Simulation summary

Compound; Symmetry; Case; Method; Result
Pt3CuAl8; Pm-3m; -; DFT (r2SCAN); "lowest plasma energy ħω_p over all polarisations 7.17 eV; solar absorptance αs (flat surface) 20 %; quasi-static Q_LSPR (−ε1/ε2) at 532 nm 2.51; reflectance at 532 nm 79 %; luminous transmittance in daylight (10 nm film) 57 %; polarised reflectance contrast ΔR at 532 nm 0 points"
AlAuLi; P6_3/mmc; -; DFT (r2SCAN); "solar absorptance αs (flat surface) 22 %; quasi-static Q_LSPR (−ε1/ε2) at 300 nm 0.89; reflectance at 300 nm 58 %; luminous transmittance in daylight (10 nm film) 28 %"
HfRb3S2Sb; Cm; -; DFT (PBE); calculated band gap 0.3 eV
Rb2Te3; Cmc2_1; -; DFT (r2SCAN); magnetic moment per atom 0.0 μB/atom
FeLi3Ni4O8; I4/mmm; -; r2SCAN+U; "theoretical density 5.28 g/cm3; energy relative to competing phases 51 meV atom⁻¹; DOS at the Fermi level 0.13 per eV per atom"
BaBiCa; I4/mmm; -; r2SCAN+rVV10; magnetic moment per atom 0.0 μB/atom
LiCuO2; P21/c; -; hybrid DFT (HSE06); calculated min. direct gap 2.44 eV
ThMgIr; P-62m; -; DFT (r2SCAN); calculated band gap 0.0 eV
Ca3Cl3P perovskite; -; -; r2SCAN+rVV10; "frequency of the lowest-lying optical mode 74 cm-1; width of the range with a negative dielectric constant within the 30–330 cm⁻¹ window 83 cm-1"
Ag2SrSnS4; I222; -; hybrid DFT (HSE06); calculated min. direct gap 1.85 eV
LaZnGeH; P3m1; -; DFT (r2SCAN); calculated min. direct gap 1.21 eV
K2O3PbSn; P2_1; -; DFT (PBEsol); mean atomic volume 22 Å^3/atom
NaAlF4; Cmcm; -; HSE06, on the structure from r2SCAN+rVV10, of the electrons alone, at long wavelengths; "HSE06 refractive index 1.344; HSE06-calculated refractive-index anisotropy Δn 0.005"
PtSeSn; Pca2_1; -; DFT (r2SCAN); "isotopically pure average lattice thermal conductivity at 300 K (r2SCAN, BTE) 9.97 W m-1 K-1; r2SCAN BTE 4ph share of heat-carrying phonon scattering at T = 300 K 3 %"
ISn2; P-3m1; -; r2SCAN+rVV10; "theoretical density 4.94 g/cm3; energy relative to competing phases 103 meV atom⁻¹; E_coh 2.95 eV/atom; DOS at the Fermi level 0.01 per eV per atom"
NaNbSe2; P6_3/mmc; -; optB86b-vdW; magnetic moment per atom 0.0 μB/atom
GaInS3; Cmc2_1; -; DFT (r2SCAN); ε∞ (r2SCAN) 5.95
AgAlGeSe4; I-4; -; GLLB-SC; calculated difference between the direct and fundamental band gaps (GLLB-SC) 0.02 eV
Bi3HgZr5; P6_3/mcm; -; DFT (r2SCAN); enthalpy of formation -0.5 eV/atom
Cu4Mg3O10Ta2; C2/m; -; hybrid DFT (HSE06); calculated band gap 3.0 eV
F6In2Ti; Fm-3m; -; r2SCAN+rVV10; magnetic moment per atom 0.0 μB/atom
CaCd3In4; P4/mmm; wavelength: 532, thickness: 10; DFT (PBE); "C* (CIE L*C*h) 1; solar absorptance αs (flat surface) 15 %; luminous transmittance in daylight (10 nm film) 20 %; width of the spectral range with hyperbolic behavior 0.00 eV; polarised reflectance contrast ΔR at 532 nm 6 points"
Ce3Li3RuSi2; Amm2; -; DFT (r2SCAN); calculated band gap 0.0 eV
Ir4MgRh4; I4/mmm; -; DFT (r2SCAN); "average interband ε2 from 800 to 2500 nm 116.8; ⟨σ_abs⟩/V over the 700–1350 nm band for a small sphere in H₂O 1.9 μm² per μm³; ⟨σ_abs⟩/V over the 400–700 nm band for a small sphere in H₂O 8.1 μm² per μm³"